Simulation summary

Task: estimate the r²SCAN+rVV10 result for Ca4S3 in R-3m.
Answer: shear modulus μ 28.7 GPa, Young's modulus 71.7 GPa, Poisson's ratio σ 0.25, crystal density 2.36 g/cm3, bulk modulus B 47.9 GPa and universal anisotropy index A^U 0.16

Q: What does r2SCAN give for NiAuZn6 in C2/m?
A: The ε′(633 nm) is -9.2 and the imaginary part of the dielectric constant at a wavelength of 633 nm is 25.

Task: estimate the r²SCAN+U+rVV10 result for Mn2AgTl3Cl8 in P-3m1.
Answer: ⟨V_Bader⟩(Tl) 33.0 Å³, ⟨V_Bader⟩(Ag) 18.3 Å³, ⟨V_Bader⟩(Mn) 13.6 Å³ and ⟨V_Bader⟩(Cl) 31.3 Å³

Q: What does r²SCAN+rVV10 give for C6H4ClNO3 in P2_1/c?
A: The VB1–VB2 splitting is 0.00 eV.

Task: estimate the r²SCAN+rVV10 result for Rb6BaCl8 in Fm-3m.
Answer: E above hull 43 meV per atom, cohesion energy 3.57 eV/atom and crystal density 2.73 g/cm3

Q: What does r²SCAN+U give for graftonite-type manganese(II) orthophosphate in P2_1/c?
A: The ⟨V_Bader⟩(Mn) is 11.3 Å³, the ⟨V_Bader⟩(P) is 2.7 Å³ and the ⟨V_Bader⟩(O) is 14.6 Å³.

Q: What does r2SCAN give for ZnIr2MgSc4 in R-3m?
A: The bulk elastic modulus is 117 GPa.

Task: estimate the r²SCAN shifted to the HSE06 gap result for langasite-type Zn3La3Ge2SbO14.
Answer: photon energy hν at the 1 per micron onset of direct absorption 5.08 eV, computed absorption threshold measured from the band-gap energy 0.31 eV, photon energy hν at the 10 per micron onset of direct absorption 6.04 eV, linear absorption coefficient (direct transitions, 589 nm) 0.00 per μm and ideal solar cell efficiency for a 0.5 μm thick absorber with direct absorption only 0.0 %

Task: estimate the r²SCAN+U result for MoCaF6 in R-3.
Answer: net magnetization 0.18 T

Q: What does r²SCAN shifted to the HSE06 gap give for Li3Sm2DyS6 in C2/m (remark: 4f levels left out)?
A: The photon energy hν at the 1 per micron onset of direct absorption is 3.67 eV, the computed absorption threshold measured from the band-gap energy is 0.93 eV, the photon energy hν at the 10 per micron onset of direct absorption is 3.75 eV, the linear absorption coefficient (direct transitions, 589 nm) is 0.00 per μm and the ideal solar cell efficiency for a 0.5 μm thick absorber with direct absorption only is 0.5 %.

Q: What does r²SCAN+rVV10 give for Sc5YSb6 in C2/m?
A: The ⟨V_Bader⟩(Y) is 16.2 Å³, the ⟨V_Bader⟩(Sc) is 12.3 Å³ and the ⟨V_Bader⟩(Sb) is 38.8 Å³.

Q: What does r2SCAN give for In2Ti6CO in Fm-3m?
A: The principal EFG component Vzz at the Ti site is -7.70 ×10²¹ V/m², the Ti quadrupolar asymmetry parameter ηQ is 0.00, the magnitude of CQ(Ti) is 46.0 MHz, the highest-frequency Ti NQR line is 9.85 MHz, the principal EFG component Vzz at the In site is -0.48 ×10²¹ V/m² and the In quadrupolar asymmetry parameter ηQ is 0.22.

Task: estimate the r2SCAN result for Ga2ZnAuY in I-4m2.
Answer: C11 150 GPa, C12 50.0 GPa, C13 85.5 GPa, C33 157 GPa, C44 42.4 GPa and C66 35.6 GPa

Q: What does r²SCAN+rVV10 give for the 119Sn Mössbauer spectrum of Rb4SnGeSe6 in P1?
A: The isomer shift at Sn nuclei (CaSnO3 or SnO2 standard) is 1.49 mm/s, the nuclear quadrupole splitting of Sn is 1.14 mm/s, the principal EFG component Vzz at the Sn site is -12.1 ×10²¹ V/m² and the Sn quadrupolar asymmetry parameter ηQ is 0.92.

Task: estimate the r2SCAN result for TiVWMo3 in P21/m.
Answer: ⟨V_Bader⟩(Ti) 9.9 Å³, ⟨V_Bader⟩(V) 11.3 Å³, ⟨V_Bader⟩(W) 18.6 Å³ and ⟨V_Bader⟩(Mo) 17.2 Å³

Q: What does r2SCAN give for Cs2RbCo(CN)6 in P21/c?
A: The number of 5p electrons per cesium atom in filled states is 6.0, the occupied Cs 5p band centre relative to the VBM is -6.06 eV, the number of 4p electrons per rubidium atom in filled states is 6.0, the occupied Rb 4p band centre relative to the VBM is -8.04 eV, the number of 3d electrons per cobalt atom in filled states is 7.6 and the occupied Co 3d band centre relative to the VBM is -1.46 eV.

Q: What does r2SCAN give for Al14Co3Y2 in P6_3/mmc?
A: The Co–Al nearest-neighbor distance is 2.52 Å, the shortest Al–Al distance is 2.54 Å and the Y–Al nearest-neighbor distance is 3.02 Å.

Task: estimate the r2SCAN result for NiFe2Si in I4/mmm.
Answer: Drude plasma energy ħΩ_p 5.69 eV, root mean square (RMS) electron velocity on the Fermi surface 6.45 ×10⁵ m/s, electrical resistivity times electron MFP 10.6 ×10⁻¹⁶ Ω m², smallest intraband plasma frequency 5.50 eV, ωp,max 6.06 eV and electrical resistivity times electron mean free path (ρ·λ) for transport along the best axis 10.2 ×10⁻¹⁶ Ω m²

Task: estimate the r2SCAN result for Ti3PO2 in P-3m1.
Answer: ε′(633 nm) -12 and imaginary part of the dielectric constant at a wavelength of 633 nm 16

Task: estimate the r2SCAN result for Ga5PtY3 in P-62m.
Answer: Drude plasma energy ħΩ_p 2.57 eV, root mean square (RMS) electron velocity on the Fermi surface 4.63 ×10⁵ m/s, electrical resistivity times electron MFP 35.4 ×10⁻¹⁶ Ω m², smallest intraband plasma frequency 2.33 eV, ωp,max 3.00 eV and electrical resistivity times electron mean free path (ρ·λ) for transport along the best axis 25.0 ×10⁻¹⁶ Ω m²

Task: estimate the HSE06 result for CsTl2CuBr5 in I4/mcm.
Answer: computed minimum direct energy gap 0.67 eV

Q: What does r²SCAN+U give for V3Zn2MgO8 in C2/m?
A: The C46 is 25.1 GPa.

Task: estimate the r2SCAN result for Ca2Ni4Ge3As in P4mm.
Answer: mean net atomic charge of Ca from Bader analysis 1.41 e, mean net atomic charge of Ni from Bader analysis -0.23 e, mean net atomic charge of Ge from Bader analysis -0.38 e and mean net atomic charge of As from Bader analysis -0.75 e

Task: estimate the r2SCAN result for Y3O2N in Pnma.
Answer: Drude plasma energy ħΩ_p 5.79 eV, root mean square (RMS) electron velocity on the Fermi surface 8.22 ×10⁵ m/s, electrical resistivity times electron MFP 12.4 ×10⁻¹⁶ Ω m², smallest intraband plasma frequency 5.40 eV, ωp,max 6.17 eV and electrical resistivity times electron mean free path (ρ·λ) for transport along the best axis 10.8 ×10⁻¹⁶ Ω m²